Simulation summary

## Th3Pd4(4-3-11) surface [R-3, #148]
r2SCAN+rVV10 results
γ_surf: 1.49 J/m²

## Y4ZrN5 [I4/m, #87]
r2SCAN+rVV10 results
shear elastic modulus: 142 GPa
E: 341 GPa